formula  symmetry  system  method  total energy per atom referenced to zero strain [meV per atom]  average in-plane stress (σ<sub>xx</sub> + σ<sub>yy</sub>)/2 (tensile > 0) [GPa]
Cd<sub>2</sub>MgS<sub>2</sub>Se  I-4m2  +0.8% (001) biaxial strain  r²SCAN  0.405  0.361
InBN<sub>2</sub>  P-4m2  +0.75% (110) biaxial strain  PBEsol  1.145  2.609